First-principles data

DFT-HSE06 run on iron gallium oxide (Fe2Ga2O5) (space group P-3m1) finished: electronic DOS in a window of about ±0.2 eV centered on the Fermi energy = 0.116 states/eV per atom, electron spin polarization in an energy window around E_F = -86.35 %, highest spin magnetic moment among all atomic sites = 3.650 μ_B
DFT-r2SCAN run on Au8Li intermetallic (space group I4/mmm) finished: electronic DOS in a window of about ±0.2 eV centered on the Fermi energy = 0.272 states/eV per atom
optB88-vdW run on yttrium copper selenide (Y3CuSe6) (space group P-1), +3% uniaxial strain along [001] finished: electronic DOS in a window of about ±0.2 eV centered on the Fermi energy = 0.333 states/eV per atom
DFT-r2SCAN run on Ba2AsVN4 (space group P4mm) finished: electronic DOS in a window of about ±0.2 eV centered on the Fermi energy = 0.168 states/eV per atom
r2SCAN+SOC run on orthorhombic SrMoO3 (remark: doubtful) finished: electronic DOS in a window of about ±0.2 eV centered on the Fermi energy = 0.404 states/eV per atom
DFT-HSE06 run on TiMo2Si3Ge3 (space group C2), -1.2% uniaxial strain along [010] finished: electronic DOS in a window of about ±0.2 eV centered on the Fermi energy = 0.192 states/eV per atom
DFT-HSE06 run on nickel telluride (Ni3Te4) (space group R-3m), at 10 GPa finished: electronic DOS in a window of about ±0.2 eV centered on the Fermi energy = 0.503 states/eV per atom
DFT-PBEsol run on NiAgSn2 intermetallic (space group P21/m), on the lattice of NiCuSn2 finished: electronic DOS in a window of about ±0.2 eV centered on the Fermi energy = 0.357 states/eV per atom